First-principles data

Compound; System; Method; Remark; Result
amorphous SiO2 with a surface OH density of 4.1 nm⁻²; band of the Si-O stretch of OH bonded to Hf and Si (one mode per cell) at the reacting site before the step O-H* + O-Hf(OMe)3* → (O)2Hf(OMe)2* + MeOH (earlier: Hf(OMe)4 monomer binds at O-H and loses OMe as MeOH), 1.5 nm² cell; r2SCAN+rVV10; "such values missed their lab check in r2SCAN+rVV10; one small patch, and a learned potential made the glass"; "harmonic wavenumber 865 cm-1; harmonic wavenumber with D in place of H 863 cm-1"
clean Si(001)-2×1; band of the umbrella of SnH3 bonded to Ge (one mode per cell) at the reacting site after the step SnH4(g) → SnH3* + H* (at neighbouring atoms of two dimers in one row (bare Ge and bare Ge)), 2.4 nm² cell; rev-vdW-DF2; the product may have lower forms; harmonic wavenumber 612 cm-1
hydroxylated monoclinic HfO2(-111), with 2.3 terminal OH and 2.3 bridging OH per nm²; loss peak (mostly the O-H stretch of OH bonded to Hf) in the infrared difference spectrum (after less before, reacting groups only, field normal to the surface, 20 cm-1 line width) of the step O-H* + O-MoO2Cl* → (O)2MoO2* + HCl (earlier: MoO2Cl2 binds at O-H and loses Cl as HCl), 1.3 nm² cell; r2SCAN+rVV10; "such values missed their lab check in r2SCAN+rVV10; other bonds also changed, which the equation doesn't show; the product may have lower forms"; harmonic wavenumber 3812 cm-1